We ran DFT-PBEsol on B3 aluminum arsenide (at 4 gigapascals) and found that its arithmetic mean of the Voigt and Reuss shear moduli is 40.36 GPa, its VRH-averaged elastic modulus E is 105.1 GPa, its C11 is 122.9 GPa, its C12 is 71.28 GPa and its C44 is 54.48 GPa. In the lab, AlAs (F-43m) at ambient pressure shows a shear modulus of 42.4 GPa and a Young's modulus of 116 GPa. In the lab, AlAs (cubic, F-43m) at ambient pressure shows a C11 of 120.5 GPa (298 K). In the lab, AlAs (zinc blende, F-43m) at ambient pressure shows a C44 of 57.2 GPa (300 K). In the lab, AlAs (zincblende, F-43m) at ambient pressure shows a C12 of 57.5 GPa.